Computed values

monoclinic HfO2 (P21/c), C on O's site next to W on Hf's site, charge -2, spin 1, on the O site with 4 Hf at a mean 2.20 Å, about C1 symmetry, nucleus: Hf with 7 O at 2.02 to 2.31 Å, 3.29 Å from the atom with the most spin
functional: HSE06
integrated spin magnetization in the atom's Voronoi volume: 0.002 electrons
d-projected spin magnetization within the atom's PAW sphere: 0.002 electrons